Simulation summary

Calculations on an O atom (bonded to 2 In and 2 Ga; 2.98 Å from the defect) at an O vacancy (charge 0; the missing O was bonded to 1 In, 1 Ga and 2 Zn; nearest metals Zn at 1.4 Å, Zn at 1.7 Å, In at 2.3 Å, Ga at 2.7 Å and Ga at 3.1 Å) in a-InGaZnO4 (cooling rate 3 K/ps) with r2SCAN (remark: such values missed their lab check; a learned potential made the glass; includes a lasting rearrangement of the glass) yield a ¹⁷O C_Q of -4.26 MHz and an electric field gradient asymmetry parameter of 0.89.